{"formula": "C3H5NS2", "sg": "No. 2", "xc": "r²SCAN+rVV10", "electron effective mass [m_e]": 3.10}